Computed values

In3Sb3SeTe4S4 [No. 8] by DFT-PBE (remark: doubtful: it includes the strain energy of another functional's geometry) → energy of mixing from In3Sb3SeTe8 and In3Sb3SeS8 in the Cm structure 16.42 meV/atom